Simulation summary

LaLu2ScTe6 in Cmc21 was studied in r2SCAN, where its elastic shear modulus equals 22 GPa and its tensile modulus equals 54 GPa.

Bi$_{2}$Se$_{2}$S in Pnma was studied in r2SCAN, where its D$_{calc}$ equals 7.00 g/cm³, its energy relative to the most stable decomposition products equals 15 meV per atom and its crystal binding energy relative to isolated atoms equals 2.93 eV per atom.

Within r²SCAN, of the electrons alone, at long wavelengths, delta-AlO(OH) in Pmn2$_{1}$ is found to have a birefringence of 0.065 and a refraction index of 1.735. As measured, AlO(OH) (boehmite, Cmcm) has a refractive index of 1.65 (at 589 nm). As measured, AlO(OH) (diaspore, Pnma) has a size of the birefringence of 0.048 (single crystal, at 589 nm).

Within r2SCAN, Cu$_{2}$PdTe$_{3}$ in P6$_{3}$/mmc is found to have an elastic shear modulus of 19 GPa and a tensile modulus of 52 GPa.